DFT results

According to GGA-PBEsol, the band of the Si-O stretch of OH bonded to Si (mixed with the bend of OH bonded to Si; motion of the slab's own bonds; 6 modes per cell) at the reacting site before the step O-H* + SiMe2(NMe2)2 → O-SiMe(NMe2)2* + CH4 on α-cristobalite SiO<sub>2</sub>(101) surface with 4.9 single silanol groups per nm² (1.6 nm² cell) (remark: not checked against measurements) has an IR intensity per cell with the field normal to the surface of 380 km/mol.

According to r2SCAN+rVV10, the band of the bend of OH bonded to two Al (the 3rd highest in wavenumber of 3 such; 4 modes per cell) at the reacting site after the step O-H* + O-MoF5* → (O)2MoF4* + HF (earlier: MoF6 binds at O-H and loses F as HF) on hydroxylated α-Al<sub>2</sub>O<sub>3</sub>(0001) slab bearing 15.3 bridging OH per square nanometer of surface (1.4 nm² cell) (remark: not checked against measurements; the product may have lower forms) has an IR intensity per cell with the field normal to the surface of 120 km/mol.

At the rev-vdW-DF2 level, the band of the Sn-H stretch of SnH3 bonded to Si (one mode per cell) at the reacting site after the step SnH4(g) → SnH3* + H* (at two bonded surface atoms (bare Si and bare Si)) on Si(110) slab with H atoms on the remaining surface sites (1.3 nm² cell) (remark: not checked against measurements; the product may have lower forms) shows an IR intensity per cell with the field normal to the surface of 0.2 km/mol.

According to r2SCAN+rVV10, the band of the Si-O stretch of OH bonded to Si (mixed with the Si-O stretch of O bonded to Ga and Si; one mode per cell) at the reacting site after the step O-Si(SiCl3)Cl2* + H2O → O-Si(SiCl3)Cl(OH)* + HCl (earlier: Si2Cl6 binds at O-H and loses Cl as HCl; SiCl3 = trichlorosilyl) on a-InGaZnO<sub>4</sub> terminated by OH at an areal density of 6.9 nm⁻² (1.2 nm² cell) (remark: not checked against measurements; one small patch, and a learned potential made the glass; the product may have lower forms) has an IR intensity per cell with the field normal to the surface of 0.0 km/mol.

At the rev-vdW-DF2 level, the band of the scissor of NH2 bonded to Hf and Si (3 modes per cell) at the reacting site before the step N-H* + N-HfCl3* → (N)2HfCl2* + HCl (earlier: HfCl4 binds at N-H and loses Cl as HCl) on NH<sub>2</sub>/NH-terminated β-Si<sub>3</sub>N<sub>4</sub>(0001) (6.0 NH<sub>2</sub> nm⁻², 6.0 NH nm⁻²) (1.5 nm² cell) (remark: not checked against measurements) shows an IR intensity per cell with the field normal to the surface of 29 km/mol.

According to r2SCAN+rVV10, the band of the O-H stretch of hydrogen-bonded OH bonded to two Hf (the lower in wavenumber of 2 such; one mode per cell) at the reacting site after the step O-H* + MoO2Cl2 → O-MoO2Cl* + HCl on a-HfO<sub>2</sub> terminated by OH at an areal density of 6.7 nm⁻² (1.2 nm² cell) (remark: not checked against measurements; one small patch, and a learned potential made the glass; the product may have lower forms) has an IR intensity per cell with the field normal to the surface of 81 km/mol.

At the rev-vdW-DF2 level, the band of the bend of CH bonded to two C and Pt (mixed with the C-C stretch of CH bonded to two C and Pt; the 3rd highest in wavenumber of 5 such; 3 modes per cell) at the reacting site after the step Pt(MeCp)Me3 → C9H15Pt* + H* (Pt(MeCp)Me3 dissociates at a C-H bond of the ring's methyl) on Ru(0001), with a quarter layer of O in hcp hollows (2×2) (1.0 nm² cell) (remark: not checked against measurements; the product may have lower forms) shows an IR intensity per cell with the field normal to the surface of 15 km/mol.